Calculations on Nb2CuC MAX phase with r2SCAN yield an ε′(633 nm) of 2.6 and an imaginary permittivity ε″ at 633 nm of 19. With r2SCAN, we obtain for KGaH4 (space group Pnma) an E(VB) − E(VB−1) of 0.00 eV.